First-principles data

compound, symmetry, system, theory, remark, result
β-Si3N4(0001) surface with 6.0 NH2 groups and 6.0 NH groups per nm², -, "etch step (*N)2(*NH)Si(SH) + HF(g) → (*N)2(*NH)SiF + H2S(g) (HF replacing SH), computational cell spanning 1.50 nm² in the surface plane", r2SCAN+rVV10, so low a frequency is only rough, lower bound on the imaginary frequency of the transition state 177 cm^-1
"PtCl2 adsorbate on PtSi(011) with Si termination, indexed with axes b < a < c", -, -, optB88-vdW//rev-vdW-DF2, the same calculation in rev-vdW-DF2 missed its lab check, adsorption energy (negative values indicate binding) -4.33 eV; formation energy referenced to solid Pt and gas-phase HCl and H2 -1.70 eV
gaseous Ta(OH)2⁺, -, "triplet, cation of: dihydroxotantalum", PBE0-D3(BJ)//ωB97X-D3(BJ), "the singlet is spin-contaminated, so the true gap may differ much; a ground state's spin is unsure", "singlet–triplet splitting ΔE_ST (singlet minus triplet, no ZPE) 0.11 eV"
pseudomorphic osmium on silver (110), -, -, r2SCAN+rVV10, this method missed its lab check on wetting, "incremental formation energy per atom of layer 1 vs. unstrained bulk metal (negative values indicate wetting) 3.64 eV; energy per atom to add ML 2, referenced to strain-free bulk metal -0.48 eV; energy per unit area to cover the bare substrate with one monolayer taken from the bulk metal 4.97 J m⁻²; first-layer binding energy per atom with respect to isolated gas-phase atoms (positive if bound) 4.92 eV; energy of the substrate-capped first monolayer relative to the uncapped overlayer, per film atom -0.77 eV"
Ta, Im-3m, "isolated 1.17 nm thick (110) slab, thickness: 5 atomic layers, top-side adsorbate: ordered Cl at 6.5 atoms/nm², temperature: 300 K, transport direction: [001]", PBEsol + non-self-consistent spin-orbit coupling on rescaled r2SCAN geometries, not checked against measurements, conductance per unit width in the ballistic limit (Fermi energy shifted by -0.2 eV) 22.5 G₀/nm; conductance per unit width in the ballistic limit (Fermi energy shifted by -0.1 eV) 22.3 G₀/nm; conductance per unit width in the ballistic limit (Fermi energy shifted by +0.1 eV) 20.5 G₀/nm; conductance per unit width in the ballistic limit (Fermi energy shifted by +0.2 eV) 19.2 G₀/nm
gas-phase reaction IrCl(CO)2 → Ir(CO)2 + Cl, -, -, ωB97M(2)//PBE0-D3(BJ), not checked against measurements; spin-orbit coupling is treated only roughly, bond dissociation enthalpy (BDE) at 298 K 389.6 kJ/mol
molybdenum–tellurium neutral-atom pair in isolation, -, "lowest state found, head-on (180° c.m. scattering), c.m. energies", scalar-relativistic ωB97M-V, not checked against measurements, minimum interatomic separation R_min in a collision at 1 eV 2.015 angstrom; minimum interatomic separation R_min in a collision at 3 eV 1.925 angstrom; minimum interatomic separation R_min in a collision at 10 eV 1.749 angstrom; minimum interatomic separation R_min in a collision at 30 eV 1.531 angstrom; minimum interatomic separation R_min in a collision at 100 eV 1.235 angstrom; minimum interatomic separation R_min in a collision at 300 eV 0.963 angstrom
H_i in amorphous InGaZnO4 with a low mass density of 5.24 g/cm³, -, "averaged over sites, E_F = CBM, ½H2 reference", HISS, "a learned potential made the glass; not checked against measurements; some of its traps are shallow in r2SCAN, and may ionise in a larger cell", E^f (q = -1) 0.00 eV
ferroelectric orthorhombic HfO2, -, "F-vacancy pair (F(O)–V(Hf)), lowest-energy structure taken separately for each charge", DFT (r2SCAN), not checked against measurements, "relaxation volume for q = -3, E_F at the VBM 7.3 Å^3; relaxation volume in charge state -3 with the Fermi level at the conduction band minimum 1.9 Å^3; strain derivative of the defect formation energy, dE_f/dε, for biaxial tension in the (001) plane, q = -3, E_F at the VBM -77 meV/%; dE_f/dε (uniaxial stress ∥ [100], tensile ε > 0, q = -3, E_F = E_VBM) 20 meV/%"
TaCl4⁻ + NH2 channel of dissociative attachment to TaCl4(NH2) in the gas phase, -, -, B2GP-PLYP-D3(BJ)//ωB97X-D3(BJ), not checked against measurements; a ground state's spin is unsure, 0 K thermochemical limit for the reaction 1.99 eV
"H2O adsorbed on AlN(0001), with OH on three in four of the top Al atoms and H2O on the rest", -, associative (non-dissociative) adsorption at 1.00 nm⁻², rev-vdW-DF2//r2SCAN+rVV10, "not checked against measurements; the slab has an unscreened polarization field; the surface is metastable, as it has a lower form", E_ads (negative for stable adsorption) -0.75 eV
the reaction Ta((CH3)3CNH)(NH)* + H* → Ta(NH)* + (CH3)3CNH2* on N-terminated ε-TaN(10-11), -, -, RPBE//rev-vdW-DF2, this method puts whole depositions too far uphill, Δ_rE for separately adsorbed species 0.93 eV
B4C, Cm, interstitial F, hybrid DFT (HSE06), -, nearest-neighbor F-B distance (charge state +1) 1.37 angstrom; nearest-neighbor F-B distance (charge state -1) 1.38 angstrom
amorphous In-Ga oxide (In:Ga = 2:1), -, "O atom (bonded to 2 In and 1 Ga; 2.53 Å from the defect) at interstitial H (charge -1; as H on metal; nearest metals Ga at 1.5 Å, Ga at 2.6 Å, Ga at 2.9 Å, In at 2.9 Å and In at 3.3 Å)", DFT (r2SCAN), such values missed their lab check; a learned potential made the glass; usually not the lowest form at this charge; includes a lasting rearrangement of the glass, C_Q(¹⁷O) 5.84 MHz; quadrupole asymmetry parameter η 0.34
α-cristobalite SiO2(101) surface with a single-silanol density of 4.9 nm⁻², -, "reaction O-H* + Si2Cl6 → O-Si(SiCl3)Cl2* + HCl (first ligand exchange; SiCl3 = trichlorosilyl), cell cross-section 1.63 nm² parallel to the surface", HSE06-D3(BJ)//r2SCAN+rVV10, not checked against measurements, "adsorption energy prior to reaction, negative for binding -0.68 eV; reaction energy from separated reactants to separated products -0.70 eV; pre-desorption reaction energy, from separated reactants to adsorbed products -0.86 eV; energy of desorption of the gaseous product 0.16 eV"
a-InGaZnO (In:Ga:Zn = 1:1:4), -, hydroxyl's H at interstitial H (charge -1; with two electrons trapped on metals), HSE06 on r2SCAN geometries, "such values missed their lab check, which had only other elements; a learned potential made the glass; most sites may ionize in a larger cell; some sites aren't minima in HSE06; some sites include a lasting rearrangement of the glass; most sites are probably less stable than at charge +1", "avg. absolute ²H QCC (C_Q, 16 sites) 0.244 MHz; smallest absolute ²H quadrupole coupling constant C_Q among 16 sites 0.156 MHz; magnitude of the ²H NQCC C_Q, highest of 16 sites 0.297 MHz; variability (1 SD) in the magnitude of the ²H QCC (C_Q) across 16 sites 0.046 MHz"
the gas-phase reaction GaMe2(NHiPr) → GaHMe2 + HN=CMe2, -, -, ωB97M(2)//PBE0-D3(BJ), not checked against measurements, "molar enthalpy of reaction, Δ_rH_m, at 298 K 132.4 kJ/mol"
a-InGaZnO (In:Ga:Zn = 2:1:1), -, "Zn atom (bonded to 4 O; to 5 O without the defect; 2.02 Å from the defect) at an O vacancy (charge 0; the missing O was bonded to 1 In, 1 Ga and 1 Zn; nearest metals Ga at 1.4 Å, In at 1.8 Å, Zn at 2.0 Å, In at 3.6 Å and In at 3.8 Å)", DFT (r2SCAN), "such values missed their lab check; a learned potential made the glass; the sign means little, as η is near 1", electric quadrupole interaction constant C_Q(⁶⁷Zn) -16.7 MHz; quadrupole asymmetry parameter η 0.91
"GeF3-OSiH3 + H2O (aqueous Ge–O cleavage, SiGe oxide cluster model)", -, "+3 explicit H2O, pure H2O, associative", ωB97M-V/C-PCM//B3LYP-D4, this method missed its lab check, "ΔG(TS4) vs. separated reactants (Ge–O cleavage, 25 °C) -1.9 kJ/mol; Gibbs free energy of the product complex relative to the separated reactants at 25 °C -12.3 kJ/mol"
one Cr adatom on free-standing monolayer 1H-MoS2 with one Mo replaced by Re, -, -, HSE06+rVV10 on r2SCAN+rVV10 geometries, not checked against measurements; the top is a crossing of two electronic states; assumes that the spin changes freely, penetration barrier through the sheet from the landing site 2.43 eV
Ru(Me-amd)(CO) adsorbed on Ru(0001) precovered with 9.8 O per nm², -, "1.02 nm² cell, Me-amd: N,N'-dimethylacetamidinate", optB88-vdW//rev-vdW-DF2, the same calculation in rev-vdW-DF2 missed its lab check on clean surfaces, "energy of formation from Ru(s), CH4(g), NH3(g), H2O(g) and H2(g) 5.61 eV"
"single Ir adatom on Si(100)-(2×1), with one NH2 and one H on each dimer, and every NH2 on the same side of the row", -, surface reactions not excluded, rev-vdW-DF2, "the same calculation in r2SCAN+rVV10 missed its lab check; an atom lies within the surface; it reacts with the surface, and a lower structure may well be missing", "adatom binding energy E_b, free-atom reference (positive = bound) 6.19 eV"
a-InGaZnO (In:Ga:Zn = 1:3:6), -, "O atom (neighbours Ga at 1.84 Å (which has 4 O), Zn at 1.89 Å (3 O), In at 2.06 Å (5 O); 2.56 Å from the defect) at an O vacancy (charge +2; the missing O was bonded to 1 In and 3 Zn; nearest metals Zn at 2.2 Å, In at 2.4 Å, Zn at 2.8 Å, Ga at 3.0 Å and Zn at 3.0 Å)", r2SCAN with a full core hole, such values missed their lab check; a learned potential made the glass, oxygen K-edge absorption threshold shift ΔE relative to the same atom in the absence of the defect 0.20 eV; shift in the center of gravity of the O K-edge absorption relative to the same atom without the defect -0.26 eV
beta-Ga2O3, -, "Fe at the Ga position (Fe(Ga)), octahedral Ga site, charge +2, 3 unpaired electrons, no free-carrier scattering, averaged over directions", r2SCAN + T-matrix and Boltzmann transport, this method missed its lab check on dopants that give free carriers; the defect's scattering is probably a little low; leaves out scattering by the defect's spin or reorientation; the change in the bonds probably reaches beyond the atoms calculated, defect concentration n_d that lowers κ_L by 10% at 300 K 7.6e+19 cm⁻³
GaAs(110) with one OH on each surface Ga atom and one H on each surface As atom, -, "N atom (in C6H18HfN3; bonded to 2 C and Hf; accepting an H bond from O; one of 3 alike) of the adsorbed product of the step O-H* + Hf(NMe2)4 → O-Hf(NMe2)3* + HNMe2, coverage 0.74 × 10¹⁴ cm⁻²", r2SCAN on r2SCAN+rVV10 geometries, "the surface is metastable, as it has a lower form; the product may have lower forms", ground-state partial charge on N from Bader analysis -1.31 e; atoms-in-molecules (AIM) charge on N with the core vacancy present and its charge counted -1.21 e; change in adsorbate Bader electron population from the ground state to the core-hole state (overestimates electron transfer) 0.16; range of initial-state N 1s core-level shifts among like atoms (max − min) 0.34 eV
reaction Ni(EtCp)2(g) + 6 SiH2Cl2(g) → NiSi2(s) + 2 cyclo[C(CCH2)CHCHCHCH](g) + 4 SiHCl3(g) + 7 H2(g), -, -, r2SCAN+rVV10//rev-vdW-DF2, "this method missed its lab check, putting depositions too far uphill", reaction energy (electronic) 4.60 eV; Gibbs free energy of reaction at 200 °C and 1 bar partial pressure of each gas 0.35 eV; Gibbs free energy of reaction at 300 °C and 1 bar partial pressure of each gas -0.35 eV; Gibbs free energy of reaction at 400 °C and 1 bar partial pressure of each gas -1.06 eV
HfPdGe, P21/m, "r²SCAN geometry, b < a < c setting", r2SCAN + spin-orbit coupling + Boltzmann transport with a constant relaxation time, the same calculation in r2SCAN missed its lab check on Hall coefficients for a constant mean free path; so anisotropic that a polycrystal's value can lie far from the mean, direction-averaged ordinary low-field Hall coefficient R_H at 295 K (negative for electrons) 9.28 ×10⁻¹⁰ m³/C
fcc Rh Σ5 (310)[001] symmetric tilt grain boundary with Mn segregant, -, "substitutional solute on the Rh site, 1.09 atoms nm⁻²", DFT (r2SCAN), -, "d_min(Mn-Rh) 2.69 angstrom; QTAIM (Bader) atomic charge of the Mn solute 0.96 e; dilation normal to the GB plane relative to the clean GB 0.01 angstrom; m_Mn, magnetic moment of the Mn solute 4.09 μB"
gaseous [MnBr2]2, -, -, PBE0-D3(BJ), a ground state's spin is unsure, shortest centre–ligand Mn–Br bond length 2.326 angstrom; maximum Mn-Br distance between the central atom and its ligands 2.508 angstrom; intrinsic atomic orbital (IAO) charge of the central Mn atom 1.20 e; Bader partial charge on the Mn centre 1.27 e; intramolecular distance between the two central atoms 3.261 angstrom
bcc Mo symmetric tilt Σ9 (114)/[1-10] GB with Nb solute, -, one segregated atom for every 0.84 nm² of boundary, DFT-PBEsol, the same calculation in r2SCAN missed its lab check, segregation energy at the preferred site with respect to the substitutional position in bulk Mo (negative = exothermic) -0.51 eV
a-Ga-Zn-O (cation ratio Ga:Zn = 2:1), -, "O atom (neighbours Ga at 1.80 Å (which has 3 O), Ga at 1.87 Å (4 O), Ga at 2.05 Å (5 O); 5.49 Å from the defect) at an O vacancy holding one H (charge 0; as H on metal; the missing O was bonded to 2 Ga and 1 Zn; nearest metals Zn at 1.6 Å, Ga at 1.9 Å, Ga at 2.2 Å, Zn at 3.3 Å and Zn at 3.6 Å)", LAK on r2SCAN geometries, a learned potential made the glass; this form is never the stable one in HSE06, s contribution to the local spin moment in the PAW sphere 0.005 electrons; p spin population ρ_p inside the atom's PAW sphere 0.064 electrons
interstitial H in amorphous In-Ga-Zn oxide (In:Ga:Zn = 1:4:1), -, "charge +1, as a hydroxyl whose O is bonded to Ga at 1.96 Å, Ga at 1.97 Å, with the next O 1.85 Å from H", DFT (r2SCAN), a learned potential made the glass; this method's wavenumbers just missed their lab check, harmonic vibrational frequency of the O-H stretch 3365 cm^-1; d_O-H 0.984 angstrom; Bader charge of H 0.62 e